We ran r2SCAN on Pd$_9$Ca$_2$Ba (R-3m, no. 166) and found that its per-atom electron population of the occupied Ba(5p) states is 6.0, its barium 5p band centre (filled states only, Fermi level at zero) is -12.88 eV, its per-atom electron population of the occupied Pd(4d) states is 9.5 and its palladium 4d band centre (filled states only, Fermi level at zero) is -2.47 eV.

We ran r2SCAN on Ga$_4$Co$_3$ (R-3m, no. 166) and found that its per-atom electron population of the occupied Co(3d) states is 8.0, its cobalt 3d band centre (filled states only, Fermi level at zero) is -1.64 eV, its per-atom electron population of the occupied Ga(4s) states is 1.1, its gallium 4s band centre (filled states only, Fermi level at zero) is -7.18 eV, its per-atom electron population of the occupied Ga(4p) states is 2.2 and its gallium 4p band centre (filled states only, Fermi level at zero) is -4.15 eV.

When NiFe$_5$Si$_2$ (P-4m2, no. 115) is calculated with r2SCAN, the per-atom electron population of the occupied Fe(3d) states is 6.9, the iron 3d band centre (filled states only, Fermi level at zero) is -2.62 eV, the per-atom electron population of the occupied Ni(3d) states is 8.9, the nickel 3d band centre (filled states only, Fermi level at zero) is -2.79 eV, the per-atom electron population of the occupied Si(3p) states is 3.3 and the silicon 3p band centre (filled states only, Fermi level at zero) is -4.83 eV.

We ran r2SCAN on TlNbB2O6 (Pna21) and found that its per-atom electron population of the occupied B(2p) states is 1.0, its barycentre of the filled part of the B 2p band referenced to the valence band edge E$_v$ is -4.55 eV, its per-atom electron population of the occupied O(2p) states is 4.9 and its barycentre of the filled part of the O 2p band referenced to the valence band edge E$_v$ is -2.61 eV.

When RbHg2Br5 (P21/m) is calculated with r2SCAN+rVV10, the per-atom electron population of the occupied Rb(4p) states is 6.0, the barycentre of the filled part of the Rb 4p band referenced to the valence band edge E$_v$ is -9.48 eV, the per-atom electron population of the occupied Hg(5d) states is 9.9, the barycentre of the filled part of the Hg 5d band referenced to the valence band edge E$_v$ is -5.69 eV, the per-atom electron population of the occupied Br(4p) states is 5.5 and the barycentre of the filled part of the Br 4p band referenced to the valence band edge E$_v$ is -1.43 eV.

We ran r2SCAN+rVV10 on Tm$_2$GeI$_2$ (R-3m, no. 166) and found that its per-atom electron population of the occupied Tm(5d) states is 1.9, its per-atom electron population of the occupied Ge(4s) states is 1.3, its barycentre of the filled part of the Ge 4s band referenced to the valence band edge E$_v$ is -7.83 eV, its per-atom electron population of the occupied Ge(4p) states is 3.4, its barycentre of the filled part of the Ge 4p band referenced to the valence band edge E$_v$ is -1.32 eV and its per-atom electron population of the occupied I(5p) states is 5.2.

We ran r2SCAN on Ga$_5$Co$_3$Y$_2$ (Ibam, no. 72) and found that its per-atom electron population of the occupied Ga(4p) states is 2.3 and its gallium 4p band centre (filled states only, Fermi level at zero) is -3.00 eV.

When U$_2$NaCsO$_7$ (P4/mmm, no. 123) is calculated with r2SCAN, the per-atom electron population of the occupied O(2p) states is 4.6 and the barycentre of the filled part of the O 2p band referenced to the valence band edge E$_v$ is -2.32 eV.

We ran r2SCAN on Fe7Zn (I4/mmm) and found that its per-atom electron population of the occupied Fe(3d) states is 6.8, its iron 3d band centre (filled states only, Fermi level at zero) is -2.40 eV, its per-atom electron population of the occupied Zn(3d) states is 9.9 and its zinc 3d band centre (filled states only, Fermi level at zero) is -7.39 eV.

We ran r2SCAN+rVV10 on Cs2YUSe4 (P2/m) and found that its per-atom electron population of the occupied Se(4p) states is 4.8 and its barycentre of the filled part of the Se 4p band referenced to the valence band edge E$_v$ is -3.43 eV.

We ran r2SCAN+rVV10 on MgBa$_2$Br$_6$ (P2$_1$/c, no. 14) and found that its per-atom electron population of the occupied Ba(5p) states is 6.0, its barycentre of the filled part of the Ba 5p band referenced to the valence band edge E$_v$ is -11.26 eV, its per-atom electron population of the occupied Br(4p) states is 5.8 and its barycentre of the filled part of the Br 4p band referenced to the valence band edge E$_v$ is -1.28 eV.

When NbFeRhPt (Pmmm) is calculated with r2SCAN, the per-atom electron population of the occupied Pt(5d) states is 8.9 and the platinum 5d band centre (filled states only, Fermi level at zero) is -4.44 eV.

We ran r2SCAN on Ga$_2$RuHf$_2$ (P4/mbm, no. 127) and found that its per-atom electron population of the occupied Ga(4p) states is 2.4 and its gallium 4p band centre (filled states only, Fermi level at zero) is -2.95 eV.

We ran r2SCAN on Zr2N (P-3m1) and found that its per-atom electron population of the occupied Zr(4d) states is 2.7, its zirconium 4d band centre (filled states only, Fermi level at zero) is -2.09 eV, its per-atom electron population of the occupied N(2p) states is 4.1 and its nitrogen 2p band centre (filled states only, Fermi level at zero) is -4.96 eV.

We ran r2SCAN on RuSi$_4$P$_4$ (P1, no. 1) and found that its per-atom electron population of the occupied Ru(4d) states is 7.6, its barycentre of the filled part of the Ru 4d band referenced to the valence band edge E$_v$ is -1.95 eV, its per-atom electron population of the occupied Si(3p) states is 2.5, its per-atom electron population of the occupied P(3p) states is 3.6 and its barycentre of the filled part of the P 3p band referenced to the valence band edge E$_v$ is -3.83 eV.

We ran r2SCAN+rVV10 on ZnCu$_2$GeTe$_4$ (I-42m, no. 121) and found that its per-atom electron population of the occupied Cu(3d) states is 9.8, its copper 3d band centre (filled states only, Fermi level at zero) is -2.59 eV, its per-atom electron population of the occupied Zn(3d) states is 10, its zinc 3d band centre (filled states only, Fermi level at zero) is -7.62 eV, its per-atom electron population of the occupied Ge(4s) states is 1.5 and its germanium 4s band centre (filled states only, Fermi level at zero) is -9.80 eV.

We ran r2SCAN+rVV10 on Ba$_8$Sb$_4$OF$_2$ (I4/mmm, no. 139) and found that its per-atom electron population of the occupied O(2p) states is 5.3, its barycentre of the filled part of the O 2p band referenced to the valence band edge E$_v$ is -2.73 eV, its per-atom electron population of the occupied F(2p) states is 5.7 and its barycentre of the filled part of the F 2p band referenced to the valence band edge E$_v$ is -6.62 eV.

When Ba$_2$YB$_2$O$_6$Cl (P2$_1$/m, no. 11) is calculated with r2SCAN, the per-atom electron population of the occupied Ba(5p) states is 5.9, the barycentre of the filled part of the Ba 5p band referenced to the valence band edge E$_v$ is -10.82 eV, the per-atom electron population of the occupied Y(4d) states is 1.2, the barycentre of the filled part of the Y 4d band referenced to the valence band edge E$_v$ is -3.23 eV, the per-atom electron population of the occupied B(2p) states is 1.1 and the barycentre of the filled part of the B 2p band referenced to the valence band edge E$_v$ is -4.04 eV.

When AlZn$_2$Hf (P4/mmm, no. 123) is calculated with r2SCAN, the per-atom electron population of the occupied Hf(5d) states is 3.9, the hafnium 5d band centre (filled states only, Fermi level at zero) is -2.08 eV, the per-atom electron population of the occupied Zn(3d) states is 9.9, the zinc 3d band centre (filled states only, Fermi level at zero) is -7.37 eV, the per-atom electron population of the occupied Al(3p) states is 2.7 and the aluminum 3p band centre (filled states only, Fermi level at zero) is -3.28 eV.

When Ir$_2$LaGeAs (P4/nmm, no. 129) is calculated with r2SCAN, the per-atom electron population of the occupied La(5d) states is 2.2, the lanthanum 5d band centre (filled states only, Fermi level at zero) is -3.02 eV, the per-atom electron population of the occupied La(4f) states is 0.2, the lanthanum 4f band centre (filled states only, Fermi level at zero) is -2.06 eV, the per-atom electron population of the occupied Ir(5d) states is 8.0 and the iridium 5d band centre (filled states only, Fermi level at zero) is -3.14 eV.

When MnCoSr$_2$O$_6$ (I4/mmm, no. 139) is calculated with r2SCAN+U, the per-atom electron population of the occupied Co(3d) states is 6.8, the cobalt 3d band centre (filled states only, Fermi level at zero) is -4.88 eV, the per-atom electron population of the occupied Mn(3d) states is 4.8, the manganese 3d band centre (filled states only, Fermi level at zero) is -3.71 eV, the per-atom electron population of the occupied O(2p) states is 5.1 and the oxygen 2p band centre (filled states only, Fermi level at zero) is -2.30 eV.

We ran r2SCAN+rVV10 on CsTlTiI6 (P312) and found that its per-atom electron population of the occupied Cs(5p) states is 6.0, its barycentre of the filled part of the Cs 5p band referenced to the valence band edge E$_v$ is -7.68 eV, its per-atom electron population of the occupied Tl(6s) states is 1.9, its barycentre of the filled part of the Tl 6s band referenced to the valence band edge E$_v$ is -3.90 eV, its per-atom electron population of the occupied Tl(6p) states is 1.0 and its per-atom electron population of the occupied Ti(3d) states is 2.6.

We ran r2SCAN on Zn$_5$Ir$_6$Ti (Cmmm, no. 65) and found that its per-atom electron population of the occupied Ti(3d) states is 2.8, its titanium 3d band centre (filled states only, Fermi level at zero) is -2.90 eV, its per-atom electron population of the occupied Ir(5d) states is 8.3, its iridium 5d band centre (filled states only, Fermi level at zero) is -2.55 eV, its per-atom electron population of the occupied Zn(3d) states is 9.9 and its zinc 3d band centre (filled states only, Fermi level at zero) is -6.91 eV.

When Li$_2$CsBrCl$_2$ (Cmcm, no. 63) is calculated with r2SCAN+rVV10, the per-atom electron population of the occupied Cs(5p) states is 6.0, the barycentre of the filled part of the Cs 5p band referenced to the valence band edge E$_v$ is -6.04 eV, the per-atom electron population of the occupied Br(4p) states is 5.7, the barycentre of the filled part of the Br 4p band referenced to the valence band edge E$_v$ is -1.09 eV, the per-atom electron population of the occupied Cl(3p) states is 5.8 and the barycentre of the filled part of the Cl 3p band referenced to the valence band edge E$_v$ is -0.91 eV.